Simulation summary

monoclinic HfO2(001) after fluorination, with 7.6 F atoms/nm² in bridge sites, C atom (bonded to 2 H and C) of intact adsorbed C2H4, coverage = 0.95/nm2; HSE06 ΔSCF on r2SCAN+rVV10 geometries (remark: its lab check passed, but had no case like this; one of several forms of this termination; the surface is metastable, as it has a lower form); binding energy Eb of the carbon 1s level with respect to the vacuum level of the surface without adsorbates (calibrated to one measured line) 290.80 eV